Computed values

formula & system & functional & remark & maximum energy along the proposed reaction path, relative to the gas-phase reactant [eV] \\
\hline
reaction MoH2Cp2* → MoHCp2* + H* on Mo(321) precovered with 10.8 O per nm² & surface cell area 1.67 nm² & rev-vdW-DF2 & this method missed its lab check on clean surfaces' barriers; no saddle, as the path falls straight to the products; the top lies below the separated reactants or products & -1.53 \\
reaction AlH3(N(CH3)3)* → AlH2(N(CH3)3)* + H* on Al-terminated Al3Ti(110) precovered with 10.0 Cl per nm² & surface cell area 1.4 nm² & r2SCAN+rVV10//rev-vdW-DF2 & the same calculation in rev-vdW-DF2 missed its lab check on clean surfaces' barriers; the layer has a lower arrangement that the search missed; the surface itself rearranges; the layer rearranges into a higher form than its reference, and a lower one may exist; may include a further rebuilding of the surface; any barrier to entering the layer is left out; no saddle, and the path may rise further & -0.61 \\
reaction RhCl(CO)2* → RhCl(CO)* + CO* on Si-terminated MnP-type RhSi(011) (axes b < a < c) precovered with 7.6 CH3 per nm² & surface cell area 1.58 nm² & RPBE//rev-vdW-DF2 & the layer rearranges into a higher form than its reference, and a lower one may exist; the search may have missed a lower arrangement of the layer; the barrier may be far too high, as the top wasn't joined to the reactant; no saddle, as the path falls straight to the products & 0.94 \\
MoCl4* → MoCl3* + Cl* on Si-terminated tetragonal MoSi2(112) with 8.1 Cl/nm² preadsorbed & surface cell area 1.24 nm² & optB88-vdW//rev-vdW-DF2 & the same calculation in rev-vdW-DF2 missed its lab check on clean surfaces' barriers; the layer has a lower arrangement that the search missed; the surface itself rearranges; may include a further rebuilding of the surface; no saddle, and the path may rise further & 1.41 \\
formation of Rh(CH2CHCH2)2* and CH2CHCH2* from Rh(CH2CHCH2)3* on the (211) facet of Rh already carrying 2.2 CH2CHCH2* per nm² & surface cell area 1.78 nm² & RPBE//rev-vdW-DF2 & no saddle, as the path falls straight to the products & 1.95 \\